First-principles data

Crystal & Symmetry & Case & Method & Remark & Result \\
\hline
Nb₃Ni₂ & I4/mmm & - & r2SCAN & - & calculated electronic band gap 0.00 eV \\
IrCo₆Ni₅ & Cmmm & neutral Ni vacancy (V_Ni) (site 3 of 3), 36 atoms per supercell, pure elements as reference & LDA & doubtful: it includes the strain energy of another functional's geometry & formation enthalpy 2.53 eV \\
AuI & C2/m & neutral Au vacancy (site 1 of 2), 32-atom cell, I-rich & rVV10 & - & formation enthalpy -0.41 eV \\
Mg₂Pd₃Sn₃ & P6₃/mcm & (112̄0) facet, 7.9 Å thick & BEEF-vdW & - & work function Φ 4.73 eV \\
ordered InTe₀.₅Se₀.₅ & R3̄m & (112̄0) facet, 8.5 Å thick & LDA & - & electronic DOS in a window of about ±0.2 eV centered on the Fermi energy 0.187 states/eV per atom \\
La₈AuZn₂ & C2/m & (1 0 0) facet, 9.0 Å thick & r2SCAN+D3(BJ) & - & work function Φ 2.90 eV \\
Nb5Se4 & I4/m & S substituting for Se, 1 in 12 & HSE06 & - & substitution energy E_sub -0.40 eV \\
Na₄Ag₂PSb & Amm2 & neutral Sb vacancy (V_Sb), 32-atom simulation cell & r2SCAN+SOC & - & calculated widest DOS gap near the Fermi level EF 0.769 eV; calculated ε(lowest unoccupied) − ε(highest occupied) 0.000 eV \\
Fe₃Pd₅ & P4/mmm & (1 1 0) facet, 5.7 Å thick & PBEsol & - & E_surf 2.08 J/m2 \\
MoPt₂Cu & P4/mmm & (1 1 0) facet, 7.8 Å thick & EAM (force field) & - & E_surf 2.28 J/m2 \\
Sc₄As₂SeS & P2/m & neutral Sc vacancy (V_Sc) (next to 3 As, 2 S and 1 Se), 32 atoms per supercell, pure elements as reference & LDA & doubtful: it includes the strain energy of another functional's geometry & formation enthalpy 2.89 eV \\
Nb5Al & C2/m & - & LDA & - & electronic DOS in a window of about ±0.4 eV centered on the Fermi energy 0.956 states/eV per atom \\